DFT-LDA predicts that 2D TaOClBr (NbOI2 prototype), Cl top / Br bottom (relaxed from a polar start) (remark: the same calculation in r2SCAN+rVV10 missed its lab check; it has no polar well) has a polar displacement of the metals along the metal-oxygen chain axis of 0.000 Å.